Computed values

With r2SCAN+rVV10, we obtain for Zr(NEtMe)4 adsorbed on Si(110), with one H on each top Si atom (coverage 0.60 per nm², intact) a shortest nonbonded H···H distance between adsorbate and surface of 2.17 Å and a largest change in Zr-N bond length on adsorption of -0.017 Å.
Calculations on t-Hf₀.₅Zr₀.₅O₂ (P42/nmc) with 6.25% N on the anion sites and 3.12% compensating O vacancies (per O site) (stress-free, one quasi-random Hf16Zr16O58N4 cell) with HSE06 hybrid DFT (remark: not checked against measurements; the tetragonal cell is distorted, and is tetragonal only on average; the cell is held, and may deform if free) yield an average high-frequency dielectric constant ε∞ of 4.76.
Calculations on an N atom (in C8H25MoN4; bonded to H, 2 C and Mo; donating an H bond to O) of reacted Mo(NMe2)4 (turned into C8H25MoN4 (with H from the slab, on O)) on amorphous Al₂O₃ with a surface OH density of 7.2 nm⁻² (coverage 0.90 per nm²) with r2SCAN+rVV10 (remark: one small patch, and a learned potential made the glass; the surface is metastable, as it has a lower form; other products may be lower) yield a N–H bond length of 1.04 Å, a N–C bond length of 1.47 Å, a N–Mo bond length of 2.25 Å, a donated H-bond length (H···O) of 1.77 Å and a height above the topmost non-hydrogen atom of the adsorbate-free surface of 0.2 Å.
With transition-state theory on RPBE with rev-vdW-DF2's prefactor, we obtain for one chlorine atom adsorbed on the bare (001) face of β-phase Mo₂N (remark: the same calculation in r2SCAN+rVV10 missed its lab check on barriers) a single-path hopping rate in the second most favourable direction at 25 °C of 7.8e+09 s⁻¹, a single-path hopping rate in the second most favourable direction at 100 °C of 2.3e+10 s⁻¹ and a single-path hopping rate in the second most favourable direction at 250 °C of 8e+10 s⁻¹.
With r2SCAN meta-GGA, we obtain for the Au(111) / Cu(111) heterojunction, both fcc (listed from the bottom up, matched at 3:4 surface cells, strained by up to 0.1%, each crystal's close-packed rows turned from the last one's by 30°) (remark: an idealized interface) an out-of-plane layer separation Δz across the Cu-on-Au interface of 2.33 Å and a shortest Au–Cu distance across the interface between the lower Au and upper Cu slabs of 2.51 Å.
Calculations on a (1 0 1)-oriented surface of tetragonal Mo₅Si₃ (I4/mcm, tetragonal) (outer planes as cut: Mo/Mo/Si/Mo at depths of 0.0/0.7/1.1/1.3 Å, axes: 9.7 × 9.7 × 4.9 Å) with rev-vdW-DF2 (remark: not checked against measurements) yield a surface energy per unit area (at mid-range chemical potentials) of 2.80 J/m^2, a surface energy per unit area (Si-poor limit) of 2.78 J/m^2 and a surface energy per unit area (Si-rich limit) of 2.81 J/m^2.
With binary-encounter-Bethe (BEB) theory on Hartree-Fock orbitals with an ωB97M-V threshold, we obtain for gaseous AuMe3(PMe3) (name: trimethyl(trimethylphosphine)gold) (remark: not checked against measurements; Hartree-Fock's electronic state may differ from DFT's) an electron-impact total ionization cross section (TICS) at 10 eV of 0.589 Å², an electron-impact total ionization cross section (TICS) at 12 eV of 1.41 Å², an electron-impact total ionization cross section (TICS) at 15 eV of 3.63 Å², an electron-impact total ionization cross section (TICS) at 20 eV of 9.51 Å², an electron-impact total ionization cross section (TICS) at 30 eV of 18.2 Å² and an electron-impact total ionization cross section (TICS) at 50 eV of 25.4 Å².
Calculations on lone rhenium atom on a free-standing one-layer h-BN membrane with a 21.8° pentagon/heptagon tilt grain boundary of the B-B bonded type with r2SCAN+rVV10 (remark: not checked against measurements; assumes that the spin changes freely) yield a permeation barrier through the sheet from the upper side, relative to the adsorption site where the atom lands of 1.95 eV and an out-of-plane diffusion barrier across the sheet from the bottom side, from the landing site of 1.35 eV.
With PBE0-D3(BJ)//ωB97X-D3(BJ), we obtain for the gas-phase dissociative ionization e⁻ + InMe2(CH2tBu) → InMe(CH2tBu) + CH3⁺ + 2 e⁻ (remark: not checked against measurements) a thermochemical reaction threshold ΔE(0 K) of 12.60 eV.
Calculations on a Cl atom (in ClHSi; bonded to Si; accepting an H bond from O) of the adsorbed product of the step O-H* + O-SiHCl2* → (O)2SiHCl* + HCl (earlier: SiHCl3 binds at O-H and loses Cl as HCl) on amorphous InGaZnO4 with 6.9 OH per nm² (coverage 0.86 per nm²) with HSE06 ΔSCF on r2SCAN+rVV10 geometries (remark: its lab check passed, but had no case like this; one small patch, and a learned potential made the glass; the surface is metastable, as it has a lower form; the product may have lower forms) yield a Cl 2p3/2 core ionization energy (relative to the vacuum level of the surface with no adsorbate, calibrated using one experimental peak) of 204.54 eV.
Calculations on tetragonal (P42/nmc) ZrO2 with Gd on 6.25% of the cation sites and Nb on 6.25% of the cation sites (stress-free, one quasi-random Zr28Gd2Nb2O64 cell) with DFT-LDA (remark: the same calculation in r2SCAN+rVV10 missed its lab check) yield an orientationally averaged static dielectric constant, clamped cell of 38.4, a lowest principal static κ at fixed strain of 25.1, an intermediate principal component of the static permittivity tensor (clamped) of 36.3 and a maximum principal value of the clamped static dielectric tensor (constant strain) of 54.0.
With r2SCAN+rVV10, we obtain for a free-standing (001) film of 6 cation layers cut from polar orthorhombic (Pca21) ZrO2 (polar axis c, with 1 × (OH⁻ added on the positive face and H⁺ added on the negative face) per 27 Å² cell) (remark: the same calculation in HSE06 missed its lab check; sensitive to the arrangement of H; the k-mesh can miss a band edge) an E_vac − E_VBM(bulk) at the positive polar surface of 6.78 eV and an ionization energy (IE) from the bulk VBM at the face with negative polarization charge of 6.80 eV.
Calculations on single Au atom on freestanding single-vacancy (SV) graphene, one C atom removed with RPBE on r2SCAN+rVV10 geometries (remark: the same calculation in r2SCAN+rVV10 missed its lab check) yield an E_ads at the most favorable site, referenced to the isolated atom, positive for binding of 1.68 eV, an energy at the penetration transition state, referenced to the free atom of 1.04 eV, a relative energy of the deepest site (zero: adatom on pristine sheet) of -1.89 eV and an energy of the penetration transition state referenced to the adatom on the pristine sheet of 0.83 eV.
Calculations on a neutral Zn atom interacting with a neutral Tc atom in vacuum (lowest electronic state found, classical scattering by the repulsive part of the potential, by centre-of-mass energy) with scalar-relativistic r2SCAN (remark: not checked against measurements) yield a momentum-transfer cross section at 100 eV of 4.12 Å², a momentum-transfer cross section at 300 eV of 2.56 Å², a momentum-transfer cross section at 1000 eV of 1.41 Å² and a momentum-transfer cross section at 3000 eV of 0.771 Å².
Calculations on one Ti atom on free-standing pristine monolayer 1T-PtS2 (where it lands, in a periodic sheet of 48 atoms) with r2SCAN+rVV10 yield an ε_HOMO relative to E_vac on the atom's side of -5.49 eV and a LUMO energy referenced to vacuum at the atom-bearing face of -4.88 eV.
Calculations on (cyclopentadienyl)tris(dimethylamido)zirconium adsorbed on OH-terminated amorphous SiO₂ (4.1 OH nm⁻²) (1.45 nm² cell) with ωB97M-V//r2SCAN+rVV10 (remark: not checked against measurements; one patch of a glass that a learned potential made; the slab has a lower form) yield an energy of molecular adsorption, with negative values meaning bound of -1.31 eV.
Calculations on a neutral Mg atom interacting with a neutral Ta atom in vacuum (lowest electronic state found) with scalar-relativistic r2SCAN yield an energy gap between the two lowest electronic configurations found at 0.25 Å of 0.47 eV, an energy gap between the two lowest electronic configurations found at 0.3 Å of 0.17 eV, an energy gap between the two lowest electronic configurations found at 0.35 Å of 0.64 eV, an energy gap between the two lowest electronic configurations found at 0.6 Å of 0.01 eV, an energy gap between the two lowest electronic configurations found at 0.7 Å of 0.63 eV and an energy gap between the two lowest electronic configurations found at 0.8 Å of 0.23 eV.
Calculations on the post-reaction complex of the ligand exchange IrF₆ + AlH₃ → IrHF₅ + AlH₂F in the gas phase (quartet) with r2SCAN-D4//ωB97X-D3(BJ) (remark: not checked against measurements; a structure keeps a stray imaginary mode; strong spin-orbit coupling is left out) yield a H_rel (298 K, separated reactants as zero) of -435.8 kJ mol⁻¹.
With r2SCAN meta-GGA, we obtain for an O atom (bonded to 2 In and 2 Zn; 3.25 Å from the defect) at interstitial H (charge -1; as H on metal; nearest metals Zn at 1.7 Å, In at 2.1 Å, Zn at 2.3 Å, Ga at 2.6 Å and In at 3.2 Å) in amorphous In-Ga-Zn-O (In:Ga:Zn = 1:1:2) (remark: not checked against measurements; a learned potential made the glass; usually not the lowest form at this charge; without the cell's charged background, about 0.2 eV higher per unit of positive charge; with the core hole its sign may differ) a ΔEB(O 1s, initial state) with respect to the pristine-film O average of -0.44 eV and an initial-state O 1s core-level shift (CLS) from the same atom's binding energy in the pristine structure of -0.03 eV.
Calculations on the reaction [C5H7O2]* + HfCp2Me2 → Me* + [C5H7O2]Hf(C5H5)2Me (HfCp2Me2 = bis(cyclopentadienyl)dimethylhafnium) at a full inhibitor layer of acetylacetone (enol) (bound by Hacac + NH2* → C5H7O2* + NH3; 3.4 per nm²) on a-Si₃N₄ slab terminated by NH₂ (4.3 nm⁻²) and NH (4.3 nm⁻²) (1.16 nm² cell, gas at 10 Pa) with transition-state theory on ωB97M-V//r2SCAN+rVV10 (remark: not checked against measurements; from a constrained structure, not a true saddle; its edge-sharing tetrahedra may be unusually reactive; one patch of a glass that a learned potential made; the final products' energy is unknown; the slab has a lower form; with estimated vibrations) yield a log10 of the net rate per site in s⁻¹ at 150 °C, for this reaction in the absence of competing ones of -54.8, a log10 of the net rate per site in s⁻¹ at 250 °C, for this reaction in the absence of competing ones of -44.9 and a log10 of the net rate per site in s⁻¹ at 350 °C, for this reaction in the absence of competing ones of -38.2.
With HSE06 on r2SCAN geometries, we obtain for an O atom (bonded to 2 In and 2 Zn at 2.04 to 2.18 Å) in amorphous In-Ga-Zn-O (In:Ga:Zn = 4:2:3) (defect-free, quenched sample 5) (remark: such values missed their lab check; a learned potential made the glass) a nuclear quadrupole coupling constant C_Q of ¹⁷O of 2.63 MHz.
Calculations on lanthanum diffusion by exchange with a vacancy in orthorhombic TiSi₂ (Fddd, orthorhombic) (on Si's site, paired with a vacancy of Si, axes a < b < c) with r2SCAN meta-GGA yield a Bader atomic charge of lanthanum in the transition-state configuration of 0.57 e, a magnetic moment of La at the transition state of 0.0 μB, a saddle-point relaxation volume of 17.3 Å³, a closest La-Ti contact in the saddle-point configuration of 2.63 Å and a closest La-Si contact in the saddle-point configuration of 2.83 Å.
With r2SCAN-D4//ωB97X-D3(BJ), we obtain for gaseous SnMe3I (name: iodotrimethyltin) (remark: not checked against measurements) a vertical ionization energy of 8.65 eV, an adiabatic IP of 8.52 eV and an adiabatic electron affinity Eea of 0.66 eV.
With RPBE on r2SCAN geometries, we obtain for one impact of a neutral 25 eV Ar atom on bare Si0.5Ge0.5(100), with buckled dimers (p(2×2)) (incident along the normal, aimed at a point 0.1 Å from the highest atom, which is Ge, on a line that passes 0.09 Å from Ge at the top and 1.84 Å from Ge 1.7 Å below the top, slab at 0 K) (remark: not checked against measurements; a longer run might end differently; one trajectory, not a mean) a ΔE from the pre-impact slab and free projectile to the relaxed slab and everything that left it, at rest of 2.71 eV.